Simulation summary

Crystal; Symmetry; Functional; Result
VZrAs; I4/mmm, tetragonal; r2SCAN meta-GGA; "density ρ 7.22 g/cm3; cohesive energy Ec 5.38 eV per atom; electronic density of states at the Fermi level N(EF) 0.57 per eV per atom"
Ni4MnH3; Cm, monoclinic; r2SCAN meta-GGA; "density ρ 7.86 g/cm3; decomposition energy (negative if stable) 39 meV per atom; cohesive energy Ec 3.67 eV per atom; electronic density of states at the Fermi level N(EF) 0.38 per eV per atom"
lacunar spinel V4GaSe8; F-43m, cubic; GGA-PBE; "density ρ 5.61 g/cm3; decomposition energy (negative if stable) -32 meV per atom; cohesive energy Ec 4.21 eV per atom; electronic density of states at the Fermi level N(EF) 0.13 per eV per atom"
Fe4Cs6O7Se2; P-3m1, trigonal; r2SCAN+rVV10; "density ρ 4.93 g/cm3; cohesive energy Ec 4.26 eV per atom"
CrMnRbSe2; I-4m2, tetragonal; r2SCAN meta-GGA; "density ρ 4.66 g/cm3; cohesive energy Ec 3.50 eV per atom"
Pt3Sc2Si2; Pbam, orthorhombic; r2SCAN meta-GGA; "density ρ 10.82 g/cm3; decomposition energy (negative if stable) -35 meV per atom; cohesive energy Ec 6.19 eV per atom; electronic density of states at the Fermi level N(EF) 0.17 per eV per atom"
SrMgTiO4; P2/c; r2SCAN meta-GGA; "density ρ 4.06 g/cm3; decomposition energy (negative if stable) 131 meV per atom; cohesive energy Ec 5.98 eV per atom"
SnCdTl2Te4; I-42m, tetragonal; r2SCAN meta-GGA; "density ρ 7.02 g/cm3; decomposition energy (negative if stable) -7 meV per atom"
Rh3SrLi2; P6/mmm, hexagonal; r2SCAN meta-GGA; "density ρ 6.67 g/cm3; cohesive energy Ec 3.71 eV per atom; electronic density of states at the Fermi level N(EF) 0.42 per eV per atom"
AgSrSb; P-6m2, hexagonal; r2SCAN meta-GGA; "density ρ 6.00 g/cm3; decomposition energy (negative if stable) 60 meV per atom; cohesive energy Ec 3.22 eV per atom; electronic density of states at the Fermi level N(EF) 0.13 per eV per atom"
BiPb3TlO5; P4/nmm, tetragonal; r2SCAN+rVV10; "density ρ 9.34 g/cm3; decomposition energy (negative if stable) 37 meV per atom; cohesive energy Ec 4.02 eV per atom"
Ni2Te; P4/nmm, tetragonal; r2SCAN+rVV10; "density ρ 8.92 g/cm3; decomposition energy (negative if stable) 97 meV per atom; cohesive energy Ec 4.15 eV per atom; electronic density of states at the Fermi level N(EF) 0.78 per eV per atom"